Relaxed structures from a DFT study of Al on Zn's site near the interface of amorphous Al2O3 on amorphous InGaZn4O7

They can include metastable forms and reference structures, such as a clean host or a free molecule. Learned potentials proposed many of the starting structures, and made any amorphous part.

A periodic cell (Al53Ga11In11O155Zn43, net moment 1 μB), relaxed in r2SCAN:
273
Lattice="11 0 0 0 11 0 0 0 25.5228" pbc="T T T"
Al 3.599 1.357 0.042
Zn 3.582 4.457 0.017
Zn 0.526 1.334 0.204
O 5.535 3.962 0.19
O 8.498 7.723 0.172
Al 10.647 4.578 0.354
Zn 2.165 7.013 0.414
Zn 10.453 7.899 0.41
Zn 5.031 8.658 0.362
Ga 6.608 0.464 0.523
O 6.941 9.682 0.598
In 7.462 5.737 0.676
O 3.158 8.87 0.798
O 5.774 7.138 1.439
Zn 8.605 2.222 1.462
O 3.106 5.728 1.471
O 3.957 1.859 1.699
O 10.419 1.516 1.834
O 6.837 1.313 2.133
O 7.749 3.878 2.081
O 10.853 4.472 2.139
O 0.886 7.575 2.107
In 7.743 8.412 2.118
In 5.689 3.171 2.292
Al 4.45 6.461 2.401
O 8.398 6.475 2.515
Zn 1.338 5.68 2.613
Zn 2.372 8.886 2.653
Zn 10.742 10.857 2.801
O 9.56 9.299 2.943
O 1.689 10.655 3.038
Ga 3.054 0.941 3.058
Zn 0.322 2.751 3.168
O 4.942 5.018 3.274
O 3.869 7.742 3.533
In 8.919 4.782 3.633
Zn 10.587 7.733 3.611
O 6.968 9.542 3.647
Zn 6.303 0.567 3.845
O 2.158 2.423 3.785
O 4.407 10.935 3.8
O 5.401 2.561 4.377
O 1.986 5.437 4.444
Zn 5.306 8.895 4.469
Ga 8.661 10.003 4.599
O 10.192 3.334 4.707
O 10.287 0.139 4.78
In 3.416 3.783 4.763
Zn 5.786 5.751 4.881
O 9.968 6.307 4.94
O 1.016 8.377 4.878
Zn 2.651 7.241 5.1
O 7.663 0.433 5.321
O 7.593 4.999 5.313
Zn 1.025 10.335 5.276
O 6.398 7.4 5.585
Zn 4.326 0.528 5.675
In 0.377 4.806 5.748
O 8.977 8.636 5.793
Zn 9.464 1.594 5.887
Ga 8.178 6.862 5.905
O 4.676 4.687 6.103
O 2.485 0.265 6.169
In 6.473 3.232 6.191
O 5.077 9.755 6.194
O 1.905 3.584 6.642
In 10.795 7.963 6.644
O 3.322 7.724 6.826
Zn 6.67 10.813 6.91
O 5.418 1.461 7.019
Zn 1.569 1.659 7.039
O 8.214 2.432 7.142
Zn 5.424 8.174 7.279
O 0.62 6.167 7.411
O 0.823 9.554 7.423
Zn 2.896 9.61 7.38
O 10.744 1.502 7.57
O 8.794 6.888 7.724
Zn 4.716 5.121 7.996
O 6.276 4.029 8.217
Zn 2.399 6.795 8.219
O 6.788 9.6 8.41
Zn 9.734 2.879 8.521
Ga 2.018 3.848 8.517
O 5.634 6.756 8.549
Zn 4.271 1.195 8.569
Zn 0.081 10.867 8.63
Zn 7.032 2.344 8.796
Zn 7.332 5.625 8.849
O 2.603 2.131 8.897
Zn 10.278 5.723 8.93
O 3.897 10.305 8.914
O 3.151 5.135 9.143
In 8.395 8.505 9.157
O 8.822 4.473 9.334
O 0.434 4.018 9.404
O 9.554 10.154 9.684
O 2.367 7.753 9.832
O 5.719 1.397 9.931
O 8.602 2.049 10.069
Zn 5.726 10.227 10.066
O 10.446 7.158 10.231
O 1.194 10.985 10.248
O 7.557 7.079 10.424
Zn 5.556 7.281 10.408
In 2.872 9.622 10.675
Ga 8.59 0.378 10.815
In 2.167 1.714 10.982
Ga 1.091 7.277 11.036
Ga 8.45 3.688 11.098
Zn 3.484 5.121 11.224
O 4.785 8.846 11.245
O 6.627 3.913 11.337
O 7.21 10.35 11.331
Ga 5.435 2.481 11.381
Zn 0.433 4.411 11.364
Zn 10.819 10.005 11.402
O 3.734 3.2 11.538
Zn 9.002 6.953 11.734
O 3.504 0.323 11.809
O 9.629 4.949 11.834
O 1.716 5.789 12.039
O 4.956 6.147 11.951
O 1.211 8.819 12.034
O 9.794 0.427 12.192
O 0.737 2.675 12.161
O 9.414 8.649 12.647
Zn 6.489 5.308 12.764
O 8.464 2.65 12.876
Zn 4.744 7.852 12.979
Zn 7.756 9.585 13.017
O 5.652 1.626 13.119
Ga 10.193 1.994 13.128
Al 4.134 0.543 13.412
O 8.013 6.235 13.61
Zn 0.029 8.59 13.678
Zn 9.679 5.287 13.786
O 3.019 7.54 13.876
Zn 4.307 3.282 14.019
Al 2.008 6.084 14.014
Ga 7.118 2.431 14.104
Zn 1.577 2.695 14.145
O 6.349 8.326 14.102
O 2.719 4.44 14.224
O 0.226 6.676 14.226
O 3.203 1.675 14.282
O 6.183 4.078 14.323
O 4.234 9.992 14.328
O 0.208 1.255 14.419
O 10.527 3.732 14.392
O 7.218 10.64 14.599
O 1.243 9.629 14.832
Al 2.865 8.929 14.937
Al 7.579 7.314 14.966
Al 5.794 9.764 15.245
Al 0.37 0.001 15.552
O 7.796 1.898 15.759
O 9.046 7.827 15.847
Al 8.131 0.19 15.971
Al 5.89 4.78 16.044
O 4.346 5.703 16.004
O 1.828 6.025 15.992
O 9.715 10.427 15.959
O 4.579 3.255 16.14
Al 10.748 3.775 16.111
Al 2.964 4.439 16.135
Al 0.185 6.719 16.054
O 6.828 6.375 16.233
O 1.487 3.262 16.256
O 5.32 0.169 16.546
O 10.099 5.423 16.588
O 3.186 8.429 16.589
O 6.359 8.906 16.698
O 7.384 4.156 16.978
Al 9.728 8.971 16.972
O 0.908 0.53 17.062
Al 4.822 1.791 17.089
O 0.33 8.201 17.07
O 9.843 2.861 17.246
Al 3.489 6.502 17.393
Al 1.605 2.002 17.526
Al 7.947 2.535 17.523
Al 8.525 5.388 17.525
O 7.728 0.026 17.721
Al 6.406 7.465 17.793
Al 1.921 8.667 17.826
O 3.275 1.544 17.937
O 3.059 4.732 17.926
Al 6.067 10.255 17.97
O 6.146 2.337 18.198
O 5.004 6.567 18.43
O 7.764 6.61 18.574
O 2.405 7.207 18.626
O 9.468 9.436 18.674
O 1.079 2.941 18.927
O 2.206 10.043 18.85
O 8.765 1.911 19.104
Al 10.18 3.082 19.104
O 9.156 4.586 19.086
O 5.968 8.831 19.077
Al 8.925 0.148 19.24
O 5.073 0.14 19.322
Al 3.313 0.356 19.254
Al 2.487 4.187 19.473
Al 5.718 3.098 19.712
O 3.916 3.107 20.106
O 6.432 4.692 20.052
O 1.119 5.295 20.075
Al 8.168 5.625 20.147
Al 5.171 5.934 20.069
Al 9.987 8.509 20.072
O 0.713 8.415 20.166
O 10.661 0.26 20.271
Al 2.007 6.966 20.335
Al 1.168 10.151 20.43
O 9.323 6.996 20.475
O 3.552 5.583 20.639
Al 5.019 8.649 20.563
O 7.741 10.807 20.561
O 2.435 0.428 20.803
Al 6.088 0.347 20.853
O 10.512 3.037 20.951
O 3.29 8.34 20.984
O 5.882 2.069 21.145
O 5.832 7.161 21.183
Al 0.553 4.368 21.434
Al 10.723 1.436 21.68
O 9.507 9.192 21.659
O 5.275 9.992 21.658
Al 4.237 2.632 21.846
O 8.353 5.54 22.027
O 2.17 3.775 22.07
O 1.812 6.641 22.149
Al 9.008 7.29 22.197
Al 8.378 10.481 22.236
O 0.927 10.081 22.38
O 9.218 1.121 22.542
Al 3.265 5.341 22.509
Al 2.327 0.328 22.596
O 3.937 1.16 22.791
O 4.696 4.083 22.819
Al 2.954 8.073 22.756
O 1.05 1.63 22.945
O 6.814 0.322 23.001
O 10.773 4.823 22.977
O 7.606 7.941 22.993
Al 5.949 7.22 23.07
O 4.189 6.829 23.163
Al 8.94 4.579 23.348
O 10.408 7.494 23.298
O 7.537 3.369 23.409
Al 10.585 9.316 23.379
Al 5.046 10.57 23.383
O 3.239 9.846 23.49
Al 7.88 1.648 23.573
Al 0.803 6.364 23.67
Al 1.634 3.27 23.794
O 8.927 9.938 23.912
Al 6.03 4.221 23.985
O 2.269 5.109 24.117
O 5.728 8.863 24.088
O 6.517 5.886 24.194
O 1.916 7.871 24.235
Al 7.66 8.87 24.554
O 3.022 2.775 24.791
Al 2.087 9.581 25.01
O 5.02 0.402 25.086
O 0.378 3.167 25.115
O 9.045 4.739 25.129
O 0.263 9.533 25.102
O 7.981 1.443 25.296
O 0.323 6.15 25.447
O 2.149 0.339 25.468

A periodic cell (Al53Ga11In11O155Zn43, charge +1), relaxed in r2SCAN:
273
Lattice="11 0 0 0 11 0 0 0 25.5228" pbc="T T T"
O 2.173 0.295 0.051
Al 3.607 1.323 0.071
Zn 3.572 4.28 0.135
Zn 0.515 1.268 0.202
O 5.525 3.868 0.191
O 8.562 7.751 0.201
Al 10.635 4.551 0.339
Zn 5.151 8.815 0.442
Ga 6.654 0.506 0.511
Zn 10.597 7.88 0.466
O 7.001 9.724 0.609
In 7.526 5.803 0.68
O 3.256 8.807 0.73
O 3.182 5.818 1.33
O 5.823 7.176 1.446
Zn 8.642 2.25 1.458
O 3.954 1.895 1.71
O 10.44 1.526 1.856
O 6.87 1.333 2.132
O 7.779 3.9 2.087
O 10.865 4.477 2.125
O 0.776 7.678 2.147
In 7.802 8.447 2.132
In 5.731 3.183 2.293
Zn 1.351 5.827 2.3
Al 4.47 6.504 2.371
O 8.413 6.5 2.547
Zn 2.349 8.847 2.516
Zn 10.774 10.878 2.833
O 9.556 9.359 2.989
O 1.718 10.627 3.032
Ga 3.056 0.938 3.055
Zn 0.355 2.801 3.147
O 4.924 5.041 3.242
O 3.865 7.768 3.502
In 8.944 4.8 3.635
O 6.962 9.554 3.645
Zn 10.566 7.763 3.667
Zn 6.314 0.571 3.832
O 2.171 2.422 3.792
O 4.425 10.961 3.796
O 1.976 5.469 4.287
O 5.412 2.593 4.356
Zn 5.297 8.906 4.448
Ga 8.664 10.032 4.613
O 10.226 3.372 4.704
In 3.417 3.843 4.681
O 10.305 0.169 4.809
Zn 5.791 5.758 4.857
O 0.986 8.37 4.941
O 9.95 6.313 4.96
Zn 2.631 7.257 5.043
O 7.661 0.454 5.32
O 7.587 4.998 5.298
Zn 1.024 10.318 5.291
O 6.402 7.4 5.574
Zn 4.319 0.52 5.675
In 0.429 4.868 5.664
O 8.977 8.648 5.784
Zn 9.478 1.614 5.899
Ga 8.177 6.871 5.905
O 4.655 4.702 6.066
O 2.479 0.267 6.166
In 6.464 3.237 6.175
O 5.08 9.753 6.18
O 1.885 3.618 6.603
In 10.769 7.973 6.697
O 3.312 7.722 6.784
Zn 6.664 10.816 6.903
O 5.412 1.466 7
Zn 1.568 1.683 7
O 8.214 2.452 7.129
Zn 5.422 8.176 7.262
O 0.621 6.157 7.383
O 0.817 9.561 7.448
Zn 2.884 9.6 7.381
O 10.753 1.526 7.568
O 8.821 6.921 7.719
Zn 4.703 5.131 7.963
O 6.26 4.037 8.19
Zn 2.401 6.804 8.19
O 6.786 9.6 8.397
Zn 9.732 2.886 8.526
Ga 2 3.861 8.484
O 5.629 6.758 8.532
Zn 4.265 1.204 8.558
Zn 0.086 10.896 8.633
Zn 7.03 2.362 8.787
O 2.592 2.144 8.856
Zn 7.312 5.623 8.86
Zn 10.268 5.724 8.92
O 3.891 10.312 8.9
O 3.14 5.143 9.107
In 8.383 8.521 9.185
O 8.806 4.477 9.321
O 0.421 4.028 9.382
O 9.556 10.167 9.669
O 2.354 7.764 9.801
O 5.72 1.398 9.913
O 8.594 2.051 10.061
Zn 5.716 10.231 10.056
O 1.196 -0.001 10.246
O 10.438 7.166 10.209
O 7.548 7.07 10.414
Zn 5.543 7.281 10.395
In 2.867 9.625 10.667
Ga 8.584 0.379 10.808
In 2.175 1.723 10.964
Ga 1.085 7.28 11.013
Ga 8.443 3.686 11.097
Zn 3.479 5.12 11.208
O 4.777 8.844 11.232
O 6.619 3.914 11.322
O 7.22 10.318 11.303
Ga 5.43 2.479 11.37
Zn 0.429 4.409 11.353
Zn 10.82 10.017 11.402
O 3.728 3.2 11.489
Zn 8.997 6.945 11.73
O 3.514 0.327 11.79
O 9.625 4.951 11.819
O 4.95 6.145 11.934
O 1.712 5.789 12.012
O 1.208 8.819 12.015
O 0.736 2.675 12.141
O 9.783 0.429 12.186
O 9.409 8.646 12.628
Zn 6.478 5.305 12.759
O 8.461 2.653 12.866
Zn 4.739 7.848 12.973
Zn 7.75 9.576 13.013
O 5.655 1.624 13.104
Ga 10.194 1.997 13.122
Al 4.137 0.533 13.4
O 8.007 6.226 13.602
Zn 0.025 8.579 13.663
Zn 9.673 5.277 13.778
O 3.013 7.531 13.865
Zn 4.314 3.27 14.038
Al 2.003 6.075 14.003
Ga 7.119 2.428 14.098
Zn 1.581 2.689 14.132
O 6.34 8.309 14.106
O 2.727 4.435 14.209
O 0.218 6.666 14.208
O 3.206 1.669 14.267
O 6.184 4.075 14.321
O 4.229 9.982 14.322
O 0.217 1.244 14.4
O 10.525 3.721 14.377
O 7.209 10.621 14.599
O 1.237 9.612 14.819
Al 2.86 8.915 14.933
Al 7.575 7.302 14.966
Al 5.784 9.748 15.25
Al 0.369 10.989 15.535
O 7.79 1.886 15.752
O 9.043 7.824 15.838
Al 8.126 0.178 15.966
Al 5.891 4.767 16.048
O 4.351 5.699 16.014
O 1.815 6.006 15.974
Al 0.175 6.708 16.039
O 9.713 10.423 15.954
O 4.58 3.248 16.141
Al 10.745 3.767 16.099
Al 2.956 4.442 16.128
O 1.486 3.254 16.244
O 6.846 6.358 16.247
O 5.316 0.155 16.549
O 10.086 5.412 16.572
O 3.182 8.41 16.585
O 6.337 8.887 16.71
O 0.92 0.51 17.043
O 7.379 4.139 16.981
Al 9.73 8.964 16.966
Al 4.825 1.782 17.089
O 0.327 8.184 17.063
O 9.845 2.848 17.236
Al 3.505 6.493 17.407
Al 1.606 1.985 17.504
Al 7.95 2.522 17.52
Al 8.511 5.386 17.513
O 7.724 0.012 17.718
Al 6.408 7.453 17.811
Al 1.916 8.646 17.82
O 3.276 1.543 17.94
O 3.055 4.724 17.924
Al 6.064 10.237 17.974
O 6.144 2.328 18.206
O 5.008 6.557 18.46
O 7.768 6.601 18.588
O 2.41 7.191 18.629
O 9.469 9.424 18.672
O 2.204 10.025 18.841
O 1.077 2.921 18.91
O 8.776 1.895 19.099
Al 10.182 3.074 19.091
O 9.156 4.573 19.075
O 5.98 8.816 19.103
Al 8.921 0.132 19.233
Al 3.31 0.339 19.241
O 5.069 0.121 19.322
Al 2.459 4.147 19.446
Al 5.712 3.106 19.709
O 3.907 3.126 20.122
O 6.431 4.695 20.072
O 1.129 5.272 20.077
Al 8.18 5.607 20.148
Al 5.169 5.935 20.108
Al 9.985 8.491 20.069
O 0.712 8.39 20.15
O 10.671 0.241 20.282
Al 2.004 6.939 20.334
Al 1.176 10.125 20.419
O 9.335 6.974 20.486
Al 5.013 8.653 20.581
O 7.74 10.806 20.56
O 3.552 5.609 20.689
Al 6.086 0.345 20.846
O 2.442 0.412 20.793
O 10.523 3.043 20.944
O 3.276 8.348 20.98
O 5.881 2.07 21.139
O 5.773 7.162 21.265
Al 0.544 4.381 21.451
Al 10.723 1.439 21.659
O 9.503 9.178 21.656
O 5.277 9.997 21.669
Al 4.256 2.634 21.854
O 8.349 5.531 22.035
O 2.143 3.778 22.113
O 1.792 6.63 22.17
Al 9.013 7.28 22.206
Al 8.393 10.491 22.228
O 0.987 9.989 22.361
O 9.221 1.136 22.526
Al 3.236 5.33 22.516
Al 2.348 0.303 22.58
Al 2.845 8.153 22.711
O 3.947 1.16 22.794
O 4.686 4.098 22.832
O 1.049 1.577 22.939
O 6.823 0.331 23.011
O 10.769 4.808 23.004
O 7.621 7.907 23.037
Al 5.94 7.256 23.13
Al 8.936 4.565 23.348
O 4.12 6.906 23.311
O 10.402 7.488 23.315
O 7.519 3.374 23.404
Al 10.602 9.303 23.387
Al 5.066 10.575 23.393
O 3.246 9.86 23.512
Al 7.89 1.659 23.562
Al 0.779 6.367 23.74
Al 1.606 3.216 23.794
O 8.948 9.953 23.898
Al 6.02 4.216 24.009
O 5.765 8.893 24.112
O 2.321 5.127 24.16
O 1.861 7.899 24.227
O 6.454 5.894 24.253
Al 7.716 8.876 24.567
O 2.987 2.71 24.788
Al 2.091 9.555 25.048
O 5.043 0.395 25.113
O 0.357 3.119 25.111
O 9.021 4.711 25.13
O 0.269 9.582 25.102
Zn 3.147 6.855 25.202
O 8.03 1.469 25.289
O 0.321 6.104 25.481

A periodic cell (Al53Ga11In11O155Zn43, charge +1), relaxed in r2SCAN:
273
Lattice="11 0 0 0 11 0 0 0 25.5228" pbc="T T T"
Al 3.559 1.285 0.031
Zn 3.519 4.363 0.044
O 5.483 3.879 0.17
O 8.465 7.695 0.19
Zn 0.551 1.348 0.268
Al 10.678 4.543 0.35
Zn 2.183 7.01 0.444
Zn 5.134 8.617 0.377
Ga 6.583 0.467 0.534
Zn 10.43 7.791 0.588
O 6.92 9.679 0.631
In 7.535 5.744 0.684
O 3.579 8.178 1.291
Zn 8.588 2.246 1.458
O 3.047 5.587 1.486
O 5.983 7.021 1.552
O 3.907 1.819 1.677
O 10.408 1.514 1.862
O 6.813 1.361 2.128
O 7.755 3.956 2.076
O 10.869 4.411 2.134
O 0.887 7.531 2.157
In 7.736 8.384 2.153
In 5.664 3.232 2.261
Al 4.36 6.618 2.298
Zn 1.351 5.632 2.607
O 8.789 6.577 2.56
Zn 2.372 8.814 2.754
Zn 10.768 10.822 2.795
O 9.541 9.329 2.945
O 1.712 10.615 2.993
Ga 3.048 0.922 3.067
Zn 0.33 2.727 3.196
O 4.863 5.072 3.214
Zn 10.484 7.657 3.587
In 8.955 4.794 3.652
O 6.948 9.538 3.658
Zn 6.286 0.589 3.841
O 2.167 2.409 3.809
O 3.926 7.647 3.763
O 4.406 10.958 3.836
O 5.402 2.61 4.331
O 1.943 5.41 4.467
Zn 5.319 8.87 4.514
In 3.454 3.839 4.648
Ga 8.653 10.005 4.587
O 10.196 3.332 4.72
O 10.288 0.145 4.784
Zn 5.725 5.81 4.8
O 0.973 8.337 4.867
O 9.971 6.253 5.08
O 7.547 5.016 5.247
Zn 2.619 7.206 5.171
O 7.658 0.44 5.31
Zn 0.962 10.276 5.339
O 6.385 7.382 5.641
Zn 4.283 0.489 5.709
O 8.963 8.608 5.746
In 0.385 4.775 5.785
Zn 9.441 1.578 5.894
Ga 8.148 6.844 5.934
O 4.653 4.709 6.069
O 2.441 0.222 6.195
In 6.443 3.268 6.164
O 5.084 9.754 6.221
In 10.756 7.898 6.633
O 1.871 3.568 6.672
O 3.286 7.728 6.89
Zn 6.663 10.823 6.902
O 5.398 1.478 6.991
Zn 1.557 1.651 7.038
O 8.198 2.464 7.116
Zn 5.398 8.183 7.309
O 0.759 9.512 7.422
Zn 2.84 9.594 7.431
O 0.619 6.136 7.453
O 10.725 1.491 7.573
O 8.804 6.916 7.741
Zn 4.699 5.147 7.96
O 6.26 4.049 8.192
Zn 2.371 6.784 8.268
O 6.792 9.624 8.417
Zn 9.727 2.871 8.525
Ga 2.01 3.838 8.532
Zn 4.272 1.194 8.558
O 5.629 6.758 8.563
Zn 0.066 10.855 8.631
Zn 7.023 2.366 8.773
O 2.6 2.12 8.894
Zn 7.315 5.624 8.871
O 3.885 10.308 8.921
Zn 10.277 5.723 8.973
O 3.153 5.122 9.142
In 8.379 8.517 9.175
O 8.815 4.474 9.321
O 0.425 3.998 9.421
O 9.549 10.154 9.693
O 5.721 1.406 9.913
O 2.373 7.748 9.874
O 8.59 2.052 10.057
Zn 5.725 10.24 10.068
O 1.194 10.975 10.238
O 10.452 7.167 10.256
O 7.557 7.08 10.434
Zn 5.551 7.285 10.415
In 2.877 9.622 10.694
Ga 8.59 0.388 10.819
In 2.166 1.706 10.974
Ga 8.452 3.684 11.094
Ga 1.089 7.286 11.075
Zn 3.488 5.119 11.224
O 4.795 8.855 11.249
O 6.63 3.918 11.324
O 7.211 10.359 11.332
Ga 5.437 2.486 11.369
Zn 0.437 4.401 11.378
Zn 10.817 10.008 11.405
O 3.735 3.198 11.534
Zn 9.006 6.966 11.749
O 3.506 0.329 11.81
O 9.629 4.947 11.822
O 4.961 6.142 11.95
O 1.715 5.78 12.043
O 1.213 8.838 12.061
O 9.803 0.441 12.186
O 0.755 2.668 12.167
O 9.421 8.665 12.662
Zn 6.5 5.31 12.757
O 8.473 2.652 12.869
Zn 4.759 7.846 12.977
Zn 7.756 9.589 13.012
O 5.662 1.631 13.107
Ga 10.206 1.998 13.137
Al 4.148 0.548 13.407
O 8.024 6.241 13.605
Zn 0.034 8.624 13.704
Zn 9.685 5.286 13.775
O 3.017 7.538 13.842
Zn 4.317 3.287 14.01
Al 2.007 6.082 14.003
Ga 7.127 2.43 14.094
Zn 1.599 2.688 14.139
O 6.359 8.323 14.099
O 2.732 4.441 14.216
O 0.223 6.692 14.204
O 3.225 1.671 14.299
O 6.197 4.08 14.314
O 4.25 9.991 14.312
O 0.225 1.252 14.427
O 10.539 3.73 14.373
O 7.223 10.64 14.597
Al 2.887 8.923 14.903
O 1.27 9.645 14.882
Al 7.594 7.321 14.964
Al 5.801 9.759 15.238
Al 0.382 0.024 15.591
O 7.812 1.893 15.751
O 9.059 7.829 15.86
Al 8.147 0.184 15.961
Al 5.899 4.78 16.033
O 4.359 5.707 16
O 1.817 6.021 15.968
Al 0.175 6.722 16.027
O 9.73 10.419 15.966
O 4.591 3.266 16.13
Al 10.759 3.786 16.093
Al 2.968 4.454 16.126
O 6.852 6.374 16.233
O 1.496 3.278 16.253
O 5.32 0.16 16.546
O 3.247 8.377 16.536
O 10.092 5.427 16.554
O 6.368 8.902 16.689
O 7.389 4.164 16.968
Al 9.741 8.97 16.992
O 0.838 0.601 17.119
Al 4.837 1.797 17.06
O 0.344 8.195 17.062
O 9.85 2.885 17.234
Al 3.53 6.493 17.404
Al 1.618 2.048 17.54
Al 7.965 2.554 17.497
Al 8.523 5.412 17.495
Al 1.97 8.626 17.721
O 7.744 10.997 17.711
Al 6.424 7.47 17.788
O 3.29 1.558 17.924
O 3.064 4.744 17.927
Al 6.082 10.248 17.961
O 6.167 2.327 18.168
O 5.031 6.565 18.435
O 7.793 6.637 18.568
O 2.431 7.23 18.623
O 9.535 9.464 18.706
O 2.266 10.065 18.655
O 1.091 2.976 18.946
O 8.775 1.919 19.081
Al 10.18 3.112 19.081
O 9.172 4.617 19.06
O 5.997 8.828 19.07
Al 8.898 0.159 19.21
Al 3.375 0.348 19.207
O 5.109 0.14 19.329
Al 2.505 4.226 19.498
Al 5.748 3.099 19.675
O 6.458 4.69 20.023
Al 1.138 10.253 20.043
O 3.943 3.108 20.089
O 1.125 5.362 20.075
Al 8.188 5.647 20.127
Al 5.192 5.92 20.07
Al 10.013 8.561 20.15
O 0.755 8.533 20.209
O 10.681 0.292 20.279
Al 2.058 7.005 20.347
O 9.338 7.039 20.495
O 3.564 5.583 20.633
Al 5.072 8.624 20.562
O 7.765 10.808 20.557
O 2.4 0.298 20.733
Al 6.114 0.354 20.877
O 10.477 3.086 20.93
O 3.353 8.305 20.974
O 5.931 2.088 21.114
O 5.877 7.132 21.183
Al 0.539 4.408 21.409
O 5.336 9.961 21.65
Al 10.695 1.495 21.664
O 9.55 9.246 21.735
Al 4.302 2.64 21.816
O 2.159 3.822 22.022
O 8.375 5.513 22.006
O 1.829 6.69 22.176
Al 9.014 7.237 22.222
Al 8.366 10.511 22.244
Al 2.326 0.332 22.523
Al 3.269 5.33 22.51
O 9.217 1.14 22.552
O 3.94 1.147 22.685
O 1.077 1.67 22.82
O 4.7 4.073 22.815
Al 3.018 8.063 22.766
O 0.92 10.124 22.945
O 6.79 0.365 22.961
O 10.78 4.822 22.977
O 7.627 7.903 23.013
Al 5.977 7.174 23.07
O 4.218 6.798 23.163
Al 8.943 4.561 23.347
O 10.394 7.467 23.324
O 7.533 3.371 23.417
O 3.292 9.841 23.406
Al 5.047 10.551 23.359
Al 10.415 9.284 23.503
Al 7.871 1.657 23.584
Al 1.627 3.261 23.737
Al 0.81 6.361 23.69
O 8.807 9.976 23.948
Al 6.016 4.201 24.008
O 2.272 5.085 24.105
O 5.746 8.836 24.093
O 6.531 5.855 24.214
O 1.975 7.92 24.296
Al 7.621 8.84 24.579
Al 1.716 9.698 24.579
O 2.982 2.689 24.745
O 5.004 0.373 25.064
O 0.378 3.128 25.081
O 9.071 4.711 25.131
O 0.071 9.415 25.247
O 7.958 1.445 25.306
O 2.109 0.228 25.458
O 0.345 6.121 25.459
